Calculated properties

substitutional Pd at the Ir site 2.3 Å below the Al/Ir-terminated IrAl(110) surface was studied in r2SCAN+rVV10 on rescaled rev-vdW-DF2 geometries (remark: the same calculation in rev-vdW-DF2 missed its lab check on pure metals), where its substitution energy of Pd for Ir relative to bulk Pd and bulk Ir equals 0.18 eV and its segregation energy E_seg with respect to the same type of site at a depth of 4.4 Å (negative if this site is favoured) equals -0.40 eV. Within rev-vdW-DF2//r2SCAN+rVV10, the reaction O(surface) + H2S(g) → S(surface) + H2O(g) on originally bare a-Al2O3 slab with 7.2 S atoms/nm² substituted on O sites (A = 1.11 nm² per surface cell) (remark: not checked against measurements; a rebuilt layer, which a real surface needn't reach; one patch of a glass that a learned potential made) is found to have a mean ΔE_rxn from zero up to this coverage of 0.61 eV and a mean ΔE_rxn from 5.4 nm⁻² up to this coverage of 0.84 eV. the step H2O2* + Cl* → OOH* + HCl* on Rh(111) with a preadsorbed Cl coverage of 6.0 nm⁻² (lateral cell area: 1.01 nm²) was studied in optB88-vdW//rev-vdW-DF2 (remark: not checked against measurements; an adsorbed state may be short-lived), where its energy change of the surface reaction, each species adsorbed on its own equals 0.94 eV. Within rev-vdW-DF2//r2SCAN+rVV10, the reaction B-O-H* + ZnEt2 → B-O-ZnEt* + C2H6 (next cycle's ligand exchange; following O-H* + BCl3 → O-BCl2* + HCl and then O-BCl2* + H2O → O-BCl(OH)* + HCl and then O-BCl(OH)* + H2O → O-B(OH)2* + HCl; the grafted B is bonded to one O of the surface) on α-cristobalite SiO2(101) with a single-silanol density of 4.9 nm⁻² (lateral cell size 1.63 nm²) (remark: r2SCAN+rVV10 missed its lab check on barriers) is found to have a transition-state energy above the adsorbed reactants of 0.57 eV, a ΔETS (vs. separated reactants) of 0.01 eV, a reverse barrier from the adsorbed products of 1.51 eV and an overall barrier for reaction and desorption, taken as the largest uphill energy difference from any earlier to any later state of 0.57 eV.